Computed values

compound & system & method & result \\
\hline
bare GaN(10-10) surface & Cl atom (bonded to Zr, and to Ga of the surface; one of 4 alike) of intact adsorbed ZrCl4, 1.01 nm⁻² coverage & r2SCAN+rVV10 & interatomic distance between bonded Cl and Zr atoms 2.62 Å; Cl–Ga bond length to the surface 2.42 Å; vertical position with respect to the top non-H surface atom prior to adsorption 2.1 Å \\
β-Si3N4 (10-10) facet functionalized with NH2 at 4.5/nm² and NH at 4.5/nm² & Cl atom (bonded to Zr; one of 2 alike) of intact adsorbed ZrCl4, 0.76 nm⁻² coverage & r2SCAN+rVV10 & interatomic distance between bonded Cl and Zr atoms 2.38 Å; vertical position with respect to the top non-H surface atom prior to adsorption 3.6 Å \\